Crystal, Space group, System, Theory, Remark, Result
clean (0001)-oriented α-Al2O3 slab, -, "top Al atom (originally bonded to 3 O) carrying 3 acac (the surface has 3 H on its O atoms), 1.37 nm² cell", r2SCAN+rVV10, a state may be metastable; crowded by its periodic images, net Bader charge on the Al atom 2.61 e; sum of the Bader charges of the ligands -2.68 e; Δz of the Al atom (positive outward) 1.11 Å; shortest bond distance from the Al atom to the surface 1.78 Å; no. of Al-surface bonds left 3
InGaZnO4 with an amorphous structure, -, "O atom (bonded to 1 In, 1 Ga and 2 Zn; 2.98 Å from the defect) at an O vacancy holding one H (charge -1; as H on metal; the missing O was bonded to 1 In, 2 Ga and 1 Zn; nearest metals Zn at 1.8 Å, Ga at 2.2 Å, Ga at 2.4 Å, In at 2.5 Å and Ga at 2.9 Å)", HSE06 on r2SCAN geometries, "such values missed their lab check; a learned potential made the glass; it may ionize in a larger cell; metals trap two of the electrons, and in HSE06 such forms are almost never as stable as charge +1; includes a lasting rearrangement of the glass", electric quadrupole coupling constant C_Q of the O-17 nucleus 1.59 MHz
"In-Ga-Zn oxide (amorphous, 2:1:2 metal atomic ratio)", -, "Zn atom (bonded to 5 O; to 4 O without the defect; 2.63 Å from the defect) at interstitial H (charge -1; as a hydroxyl; nearest metals Zn at 2.3 Å, Ga at 2.5 Å, Ga at 2.5 Å, Zn at 2.6 Å and Zn at 2.8 Å)", r2SCAN, "such values missed their lab check; a learned potential made the glass; metals trap two of the electrons, and in HSE06 such forms are almost never as stable as charge +1", ⁶⁷Zn quadrupole coupling constant (C_Q) 14.4 MHz; quadrupolar asymmetry 0.61
amorphous SiO2 with 4.1 OH groups/nm², -, "C atom (in C5H9N2, which has no bond to the surface; bonded to 3 H and N; one of 2 alike) of reacted 1,3-dimethylimidazol-2-ylidene (turned into C5H9N2 (with H from the slab, with no bond to the surface)), coverage 0.69 per nm²", r2SCAN ΔSCF on r2SCAN+rVV10 geometries, "its lab check passed, but had no case like this; one small patch, and a learned potential made the glass; the surface is metastable, as it has a lower form; other products may be lower", C 1s core-electron binding energy (CEBE) from the adsorbate-free substrate's vacuum level on a scale anchored to one measured line 292.22 eV
bare (110) face of molybdenum, -, "bis(ethylcyclopentadienyl)ruthenium adsorbed on a full inhibitor layer of aniline (bound by aniline → C6H6N* + ½ H2; 2.6 per nm²), less one molecule per cell,, 1.54 nm² cell, gas at 10 Pa", transition-state theory on r2SCAN+rVV10, not checked against measurements; with estimated vibrations, "log10 of the equilibrium fractional coverage by the intact molecule at 250 °C, ignoring reactions -2.2"
diamond cubic silicon, Fd-3m, "ruthenium interstitial, charge +1, spin 1/2, about D2d symmetry, nucleus: Si with 4 Si at 2.35 to 2.37 Å, 4.51 Å from the atom with the most spin, mean of 8 alike", PBEsol on HSE06 geometries, -, Voronoi atomic spin population ρ 0.004 electrons
gas-phase reaction Al(dmp)3 → Al(dmp)2 + dmp, -, dmp: 3-dimethylaminopropyl, a collision-limit estimate on ωB97M-V//PBE0-D3(BJ), not checked against measurements, log₁₀ of the upper-bound high-pressure-limit rate coefficient in s⁻¹ at 200 °C -17.5; log₁₀ of the upper-bound high-pressure-limit rate coefficient in s⁻¹ at 300 °C -10.6; log₁₀ of the upper-bound high-pressure-limit rate coefficient in s⁻¹ at 400 °C -5.7
an extra Zn atom in hydrogenated amorphous silicon carbonitride (SiCN:H) with 21% H, -, Fermi level at mid-gap, PBEsol on r2SCAN geometries, not checked against measurements; the glass is a bond-switching model; no lower charge was tried; the guest binds to a flaw of the glass in some cells, charge state with the lowest formation energy 0.00 e
amorphous ternary oxide containing indium and gallium in a mole ratio of 1 to 5, -, "O atom (bonded to 3 Ga; 2.88 Å from the defect) at an O vacancy (charge 0; the missing O was bonded to 1 In and 2 Ga; nearest metals In at 1.5 Å, Ga at 1.8 Å, Ga at 2.5 Å, Ga at 3.4 Å and Ga at 3.7 Å)", r2SCAN, not checked against measurements; a learned potential made the glass; with the core hole its sign may differ, initial-state contribution to the O 1s binding energy shift from the average over O atoms in the defect-free film 0.24 eV; defect-induced initial-state shift in the O 1s binding energy of the same atom -0.17 eV
"hydroxylated (-111) surface of monoclinic ZrO2, with 4.5 bridging OH groups per nm²", -, "reaction HfCpCl3 → Hf(C5H5)Cl2* + Cl* (HfCpCl3 = trichloro(cyclopentadienyl)hafnium), 1.33 nm² cell, gas at 10 Pa", transition-state theory on rev-vdW-DF2//r2SCAN+rVV10, this method missed its lab check on sticking probabilities; includes a rearrangement of the surface, "Arrhenius Ea of the reaction from the adsorbed state at 250 °C 0.77 eV; log10 of the rate constant from the adsorbed state in s⁻¹ at 250 °C 4.9; log₁₀ of the forward reaction rate per surface site (s⁻¹) at 250 °C, back reaction ignored 4.0"
pentamolybdenum trisilicide, I4/mcm, 0.2 at.% excess Si, r2SCAN + dilute-defect thermodynamics, this method missed its lab check on diffusion in compounds; a lower path may exist, "effective Ea of diffusion by the Mo vacancy mechanism at 300 °C, basal plane, sum of formation and migration energies 5.05 eV; effective Ea of diffusion by the Si vacancy mechanism at 300 °C, basal plane, sum of formation and migration energies 8.33 eV; Q_eff ⊥ c (300 °C, Mo antisite-vacancy pair, formation + migration) 9.52 eV; Q_eff ⊥ c (300 °C, Si antisite-vacancy pair, formation + migration) 4.85 eV; Q_eff for basal-plane diffusion via divacancies at 300 °C, E_f + Em 6.06 eV"
elementary step CH2NH2* + * → CHNH2* + H* on Ru(10-15), -, -, harmonic transition-state theory on rev-vdW-DF2, this method missed its lab check on barriers, log10 of the forward rate constant in s⁻¹ at 200 °C 7.4; log10 of the forward rate constant in s⁻¹ at 300 °C 8.4; log10 of the forward rate constant in s⁻¹ at 400 °C 9.1; log10 of the backward rate constant in site⁻¹ s⁻¹ at 300 °C and unit coverages 7.3
elementary step CH3CH* + * → CH2CH* + H* on Rh(111), -, -, rev-vdW-DF2, -, breaking C-H bond distance at the TS 1.55 Å; magnitude of the imaginary frequency at the transition state in the rigid-slab approximation 840 cm⁻¹; net Bader charge of the adsorbate at the transition state -0.13 e; ZPE(TS) − ZPE(reactant state) -0.10 eV
gas-phase dissociation InMe(NEt2) → In(NEt2) + CH3, -, -, ωB97M-V//ωB97X-D3(BJ), not checked against measurements, bond dissociation energy at 0 K 0.79 eV
O–O-preserving pathway for Sn–N cleavage by H2O2(aq) in a Sn(OH)3-NHSn(OH)3 cluster representing the oxidized surface of tin nitride, -, "3 further explicit waters, etchant at 1 mol/L, a path on which the metal first binds the new group", r2SCAN-D4/SMD//B3LYP-D4, "this method missed its lab check; the change with temperature is unreliable; a lower path may exist; the metal has fewer neighbors than in many solids, so may react far more easily than its film; the metal may hold too few waters; ωB97M-V's barriers on metals are below measured ones; forms with a further bridge, which can be much lower, were left out", "log10 k (Eyring, per bond, k in s⁻¹, 80 °C, 1 M etchant) -1.6"
substitutional I at the Ti site 1.1 Å below the Si/Ti-terminated Ti5Si3(0001) surface, -, -, rev-vdW-DF2, "this method missed its lab check on pure metals; metastable, as a structure with a displaced host atom lies over 1 eV lower", "substitution energy ΔE_sub (I source: HI gas minus 0.5 H2, Ti sink: solid Ti) 4.12 eV; energy of the impurity at this site relative to the same kind of site 3.8 Å deep (negative means more stable here) -1.11 eV"